Simulation summary

compound, symmetry, case, functional, remark, result
TiSi2, Cmcm, Mn on Ti's site, r2SCAN, not checked against measurements, "defect formation energy of dissolved Mn, chemical potentials fixed by bulk Mn and bulk Ti 2.09 eV"
TiSi, Pnma, La on Ti's site, RPBE on r2SCAN geometries, not checked against measurements, "defect formation energy of dissolved La, chemical potentials fixed by bulk La and bulk Ti 2.91 eV"
MoC, "P-6m2, no. 187", Si_{i} defect, RPBE on r2SCAN geometries, not checked against measurements, solution energy of Si relative to bulk Si 4.53 eV
IrSi, "Pnma, no. 62", La_{Ir} defect, r2SCAN, not checked against measurements, "defect formation energy of dissolved La, chemical potentials fixed by bulk La and bulk Ir 2.84 eV"
Ni2Si, "Pnma, no. 62", La_{Si} defect, r2SCAN, not checked against measurements, "defect formation energy of dissolved La, chemical potentials fixed by bulk La and bulk Si 3.72 eV"
interstitial Mo in amorphous ZrSiO4, -, "charge +2, Fermi level at the gap centre, ⟨lowest-energy site⟩ averaged over the simulation cells", r2SCAN, not checked against measurements; a learned potential made the glass, solution energy referenced to bulk Mo 1.20 eV; solution energy relative to a free molybdenum atom -4.41 eV
NbN, "P-6m2, no. 187", Ir_{N} defect, PBEsol on r2SCAN geometries, not checked against measurements, dissolution energy of Ir with bulk Ir and N2 as reference states 9.72 eV
interstitial Co in amorphous TiSi2O6, -, "charge +3, Fermi level at the gap centre, ⟨lowest-energy site⟩ averaged over the simulation cells", DD-PBE0 on r2SCAN geometries, not checked against measurements; a learned potential made the glass, solution energy relative to a free cobalt atom -2.43 eV
TaN, "P-6m2, no. 187", substitutional vanadium on the tantalum site, optB86b-vdW on r2SCAN geometries, not checked against measurements, "defect formation energy of dissolved V, chemical potentials fixed by bulk V and bulk Ta 0.23 eV"
AlV2C, "P63/mmc, no. 194", Ta_{Al} defect, PBEsol on r2SCAN geometries, not checked against measurements, "defect formation energy of dissolved Ta, chemical potentials fixed by bulk Ta and bulk Al 1.03 eV"
an extra Ir atom in hydrogenated amorphous silicon carbide (SiC:H) with 42% H, -, "charge -1, Fermi level at mid-gap, mean over cells' lowest sites", PBEsol on r2SCAN geometries, not checked against measurements; the glass is a bond-switching model, solution energy referenced to bulk Ir 0.77 eV; solution energy relative to a free iridium atom -7.60 eV
amorphous phase of La2Si2O7, -, "one Ar atom, lowest-energy interstitial site of one cell, centre 1.57 Å from the nearest pristine host atom, shortest contact with the host Ar···O 3.03 Å", PBE0-D3(BJ) on r2SCAN+rVV10 geometries, not checked against measurements; a learned potential made the glass; bonds of the glass change, "dissolution energy (referenced to the free gas, negative if favorable) 0.48 eV"
TiN, "Fm-3m, no. 225", In_{N} defect, optB86b-vdW on r2SCAN geometries, not checked against measurements, dissolution energy of In with bulk In and N2 as reference states 11.10 eV
interstitial Ga in amorphous LaAlO3, -, "charge +1, Fermi level at the gap centre, ⟨lowest-energy site⟩ averaged over the simulation cells", DD-PBE0 on r2SCAN geometries, not checked against measurements; a learned potential made the glass, solution energy relative to a free gallium atom -2.14 eV
Os, "P63/mmc, no. 194", "vacancy-trapped fluorine, F adjacent to 3 Os, relative to the vacancy-free host and F2 gas", r2SCAN, not checked against measurements, dissolution energy neglecting zero-point vibrations 2.94 eV; zero-point-corrected energy of solution ΔE_sol 2.97 eV
IrO2, "P42/mnm, no. 136", Si_{O} defect, optB86b-vdW on r2SCAN geometries, not checked against measurements, dissolution energy of Si with bulk Si and O2 as reference states 3.54 eV
AlTi2C, "P63/mmc, no. 194", "P bound to the Al vacancy, 6 Ti and 6 Al around the P atom, energy to form the vacancy counted, P2 gas as the P source, removed Al placed in a pure Al reservoir", PBEsol on rescaled r2SCAN geometries, not checked against measurements, dissolution energy neglecting zero-point vibrations -2.05 eV; E_sol incl. r2SCAN ZPE -2.04 eV